First-principles data

| compound | symmetry | case | method | result | experimental value |
|---|---|---|---|---|---|
| tetragonal RbGaF4(100) surface | I-4m2 | t_film = 3.7 Å | PBE | calculated minimum direct energy gap 4.811 eV | - |
| ScGa2AlN4 | P2/m | - | MACE-MPA-0 (machine-learned potential) | Debye temperature from elastic wave velocities 656.1 K | - |
| β-AgMgSb(100) surface | - | t_film = 11.1 Å | MACE-MPA-0 (machine-learned potential) | surface energy γ 0.48 J m-2 | - |
| tetragonal Zr3CN2 | I4/mmm | neutral Zr vacancy (next to 4 C and 2 N), calculated in a cell of 30 atoms | PBE | mean radial displacement of the defect's first coordination shell (positive outward) 0.079 Å; largest host-atom relaxation distance 0.119 Å | - |
| monoclinic Ta2WCN2 | Pm | - | PBEsol | DOS near E_F (about ±0.4 eV) 0.157 states/eV per atom | - |
| triclinic Ga2AlSb3 | P1 | Zn incorporated on the Ga sublattice (site 2 of 4), on 1 of 8 sublattice sites | PBE | lattice parameter a 4.380 Å; length of lattice vector b 7.602 Å; c 11.65 Å; mean dopant–neighbour distance over the 4 closest atoms 2.653 Å; volume change per atom -0.559 % | - |
| anatase-type zirconium oxide(110) surface | - | t_film = 7.1 Å | PBE | electron affinity 2.61 eV | ZrO2 (phase not stated): electron affinity = 2.4 eV |
| monoclinic Nb5Se2S2(001) surface | C2/m | t_film = 20.8 Å | WC | DOS near E_F (about ±0.2 eV) 0.567 states/eV per atom | - |